Computed values

Ba5AgSi2O (space group I4/mcm) was studied in r2SCAN+rVV10, where its theoretical band gap equals 0.0 eV.